First-principles data

crystal  system  theory  d_Pd-N (central atom-ligand bond) [Å]  d_Pd-O (central atom-ligand bond) [Å]  central Pd atomic charge from intrinsic atomic orbitals [e]  Bader charge of the central Pd atom [e]
gaseous Pd(acnac)2  acnac: 4-methylamino-3-penten-2-onato  PBE0-D3(BJ)  2.032  1.982  0.80  0.89